First-principles data

A surface Ir atom (bonded to O and 9 Ir, and to Hf of the adsorbate; 1.3 Å below the adsorbate-free surface's top heavy atom) beside intact adsorbed Hf(NMe2)4 on (2×2) phase of fcc-site O on Ir(111) at 1/4 ML coverage (adsorbed at an areal density of 0.98/nm²) was studied in RPBE ΔSCF on r2SCAN+rVV10 geometries (remark: its lab check passed, but had no case like this), where its core-level Ir 4f7/2 binding energy (from the Fermi level, calibrated to one measured line) equals 60.70 eV and its core-level Ir 4f7/2 binding-energy shift (relative to the substrate's own line) equals -0.11 eV.